Calculated properties

orthorhombic O3 Sn1 Sr1 (space group Imma), at a pressure of 2.5 GPa by DFT (r2SCAN) → density 6.429 g/cm³, mean distance to the nearest neighbour 2.138 Å, shortest distance from Sn to another atom 2.049 Å [measured: O3 Sn1 Sr1 (perovskite, Pnma) at ambient pressure: density 6.434 g/cm³ (from unit-cell volume)]
hexagonal Nb1 Re1 S4 (space group P-6m2) by PBE+D3(BJ) → density 6.357 g/cm³, mean distance to the nearest neighbour 2.425 Å, lattice constant a 3.255 Å, lattice constant c 11.59 Å, mean distance from the Re site to its 6 nearest neighbours 2.395 Å
trigonal Bi1 Br1 Sn1 (space group P3m1), at a pressure of 1 GPa by r2SCAN+D3(BJ) → density 7.769 g/cm³, mean distance to the nearest neighbour 3.094 Å, shortest distance from Sn to its first shell of neighbours 3.018 Å, longest distance from Sn to its first shell of neighbours 3.018 Å, change in volume -14.35 %
trigonal Cr1 Sb2 Zr1 (space group P-3m1) by DFT-PBEsol (remark: not the ground state) → density 7.322 g/cm³, mean distance to the nearest neighbour 2.746 Å, lattice constant a 3.978 Å, lattice constant c 6.400 Å, mean distance from the Zr site to its 8 nearest neighbours 2.991 Å
tetragonal Ca1 Cl1 Cs1 I2 (space group P4/mmm) by DFT-PBE → density 3.581 g/cm³, mean distance to the nearest neighbour 3.168 Å, lattice constant a 6.312 Å, lattice constant c 5.379 Å, mean distance from the Ca site to its 6 nearest neighbours 3.001 Å
monoclinic B3 Lu1 O6 (space group C2) by DFT-PBE → density 3.988 g/cm³, mean distance to the nearest neighbour 1.460 Å, lattice constant a 6.201 Å, β of the conventional cell 94.33 °
H2InFeO4 (space group Pm) by DFT-PBE (remark: not the ground state) → density 5.125 g/cm³, mean distance to the nearest neighbour 1.431 Å, lattice constant a 4.602 Å, lattice constant b 3.193 Å, lattice constant c 5.219 Å, β of the conventional cell 90.09 °
CuPt-ordered InGaSb2 (space group R3m) by DFT-PBEsol → density 5.622 g/cm³, mean distance to the nearest neighbour 2.695 Å, lattice constant a 4.467 Å, lattice constant c 21.95 Å, mean distance from the Sb site to its 4 nearest neighbours 2.740 Å
hexagonal Cd1 Rh1 (space group P63/mmc) by DFT-PBEsol → density 9.177 g/cm³, mean distance to the nearest neighbour 2.591 Å, lattice constant a 4.318 Å, lattice constant c 4.826 Å, mean distance from the Cd site to its 6 nearest neighbours 2.770 Å
MgTe (space group P63mc) by DFT-PBEsol → density 3.775 g/cm³, mean distance to the nearest neighbour 2.789 Å, lattice constant a 4.559 Å, lattice constant c 14.85 Å, mean distance from the Mg site to its 4 nearest neighbours 2.789 Å [measured: MgTe (wurtzite, P63mc): density 3.86 g/cm³ (calculated (X-ray) density)]
orthorhombic Au1 Ge2 Rh1 (space group Pmn21) by DFT-PBE → density 10.83 g/cm³, mean distance to the nearest neighbour 2.514 Å, lattice constant a 3.717 Å, lattice constant b 5.840 Å, lattice constant c 6.288 Å, mean distance from the Rh site to its 10 nearest neighbours 2.778 Å
tetragonal Ge2 Hf1 O6 Zr1 (space group P4/mmm) by DFT-PBE → density 6.068 g/cm³, mean distance to the nearest neighbour 2.227 Å, lattice constant a 4.119 Å, lattice constant c 8.241 Å, mean distance from the Ge site to its 12 nearest neighbours 2.913 Å